First-principles data

| Compound | Space group | System | Functional | Remark | Segregation energy to the dislocation with E_F at VBM + 0.22 eV, sign chosen so that positive means attraction [eV] | Segregation energy to the dislocation with E_F at VBM + 0.95 eV, sign chosen so that positive means attraction [eV] |
|---|---|---|---|---|---|---|
| cubic Si | Fd-3m | interstitial C at the perfect screw dislocation, Burgers vector 1/2⟨110⟩, line along ⟨110⟩, core structure: glide set, reconstructed with a double period, one defect per 15.4 Å of line | HSE06 on r2SCAN geometries | the same calculation in r2SCAN missed its lab check | 2.15 | 2.26 |